- bilayer of GaSe-type GaInSe2 (Se-Ga-In-Se from the bottom) on ZrSe2 midway between AbC AccA and AbC BaaB stacking, atomic planes listed from the bottom, A/B/C for anions, layers strained to share one in-plane unit cell: LDA (remark: not checked against measurements) energy relative to AbC AccA stacking 25.82 meV per unit cell, interlayer distance between facing atomic planes 3.089 Å, potential step (top vacuum minus bottom vacuum) -212.2 mV